Computed values

crystal & space group & case & theory & result \\
\hline
gaseous c-C5HF7⁻ & - & doublet, anion of: 1,3,3,4,4,5,5-heptafluorocyclopentene & ωB97X-D3(BJ) & lowest Hirshfeld spin population on one C atom that bears no H 0.01; highest Hirshfeld spin population on one C atom that bears no H 0.43; minimum F atomic spin population (Hirshfeld) 0.00; maximum Hirshfeld atomic spin population for F 0.07 \\
OsAl & Pm-3m & interstitial H, most stable site, H next to 2 Os and 2 Al & DFT (r2SCAN) & smallest ħω of the three localized H modes in a rigid host lattice 126 meV; second-lowest of the three local vibrational mode energies of H (host atoms fixed) 141 meV; highest vibrational mode energy ħω of H (host atoms fixed) 235 meV \\